Computed values

## C13H12MnN8 (P-1, No. 2)
r2SCAN+rVV10 results
enthalpy of formation: 0.04 eV atom⁻¹

## Li2CuAl2 (R-3m, No. 166)
r2SCAN results
density of electronic states at εF: 0.16 per eV per atom

## La5Ga2Sb (I4/mcm, No. 140)
r2SCAN results
bulk modulus: 46.4 GPa

## LiMnNiGe (F-43m)
r2SCAN results
ε2^inter(0.5 eV): 21
ε2^inter(0.75 eV): 7.8
ε2^inter(1 eV): 3.2
ε2^inter(1.25 eV): 2.1
ε2^inter(1.5 eV): 8.7
ε2^inter(2 eV): 11

## Ti2CoNiPt2Zn2 (P-4m2, No. 115)
r2SCAN results
EFG asymmetry (Zn): 0.64
Zn quadrupolar coupling constant CQ (absolute value): 0.380 MHz
frequency of the uppermost Zn NQR line: 0.107 MHz

## CoFeS4 (P21/c, No. 14)
r2SCAN results
net magnetic moment μ: 0.17 Bohr magnetons per atom

## Ni4AuN (C2/c, No. 15)
r2SCAN results
mean ε2 over 800–2500 nm (interband only, no Drude term): 47

## SnO(SeO3) (Ima2, No. 46)
r2SCAN results
shear modulus μ: 32.3 GPa
Young's modulus (Y): 82.6 GPa
Poisson's coefficient ν: 0.28
calculated density: 4.99 g/cm^3
bulk modulus: 55.7 GPa
Ranganathan–Ostoja-Starzewski anisotropy index: 2.1

## Fr2Na3Br5 (C2/m)
r2SCAN+rVV10 results
n(Br 4p) per atom summed over filled states: 5.8
occupied Br 4p band center relative to the valence band maximum: -0.79 eV

## Ba2Sr4Sb3F2 (I4/mmm, No. 139)
r2SCAN+rVV10 results
CIELAB lightness L*: 60
color coordinate a*: -4
b* coordinate in CIELAB colour space: -5
chroma in the CIE L*a*b* colour space: 7

## Ba3OSe2 (C2/c, No. 15)
r2SCAN+rVV10 results
electric field gradient Vzz at O: -1.03 ×10²¹ V/m²
EFG asymmetry (O): 0.76
O quadrupolar coupling constant CQ (absolute value): 0.637 MHz
frequency of the uppermost O NQR line: 0.175 MHz

## Sr2Ag4ZnGa3 (P-4m2, No. 115)
r2SCAN results
optical reflectivity R at 450 nm: 68 %
optical reflectivity R at 550 nm: 74 %
optical reflectivity R at 633 nm: 75 %
optical reflectivity R at 650 nm: 75 %

## Ni2Mn3O8 (Pmn21, No. 31)
r2SCAN+U shifted to the HSE06 gap results
refractive index na at 589 nm: 2.63
b-axis refractive index at 589 nm: 2.70
nc(589 nm): 2.51

## Ba8IrPdPt2 (Cmmm, No. 65)
r2SCAN results
enthalpy of formation: -0.52 eV atom⁻¹

## WO3 (Pbcn, No. 60)
r2SCAN results
me*[100]: 0.27 m₀
c-axis electron effective mass: 0.33 m₀
electron effective mass along b: 39 m₀
observed: WO3 (P21/c): electron mass = 0.9 m_e (298 K, approximate value)

## NiIrTeO6 (P-31c, No. 163)
r2SCAN results
TCW: 23 K

## C12H8N2NaO8P (P-1, No. 2)
r2SCAN+rVV10 results
enthalpy of formation: -0.47 eV atom⁻¹

## CsLi2BrCl2 (Cmcm, No. 63)
r2SCAN+rVV10 results
enthalpy of formation: -2.06 eV atom⁻¹

## RaZnOS (Cmcm, No. 63)
r2SCAN results
S quadrupolar coupling constant CQ (absolute value): 12.9 MHz
frequency of the uppermost S NQR line: 7.31 MHz

## CuNi2Se4 (Fd-3m, No. 227)
r2SCAN results
Re εr at 633 nm wavelength: -1.2
imaginary part of the dielectric function at 633 nm: 16

## KNaNbOF5 (Pna21, No. 33)
r2SCAN results
n(K 3p) per atom summed over filled states: 6.0
occupied K 3p band center relative to the valence band maximum: -9.58 eV
n(Nb 4d) per atom summed over filled states: 2.3
occupied Nb 4d band center relative to the valence band maximum: -2.86 eV
n(O 2p) per atom summed over filled states: 4.7
occupied O 2p band center relative to the valence band maximum: -0.31 eV

## La2Pd3CuSi4 (P-4m2, No. 115)
r2SCAN results
bulk resistivity times mean free path along the axis where the product is largest: 22.7 ×10⁻¹⁶ Ω m²

## C14H28N2O4 (P-1, No. 2)
r2SCAN+rVV10 shifted to the HSE06 gap results
index of refraction at 589 nm for light polarized 28° from the c-axis: 1.53
n (λ = 589 nm, E at 14° to a): 1.64
index of refraction at 589 nm along a principal axis tilted 35° from b: 1.94

## La2NiPd4Sb3 (P-4m2, No. 115)
r2SCAN results
logarithmic volume derivative of the magnetic moment: 2.80
bulk modulus: 105 GPa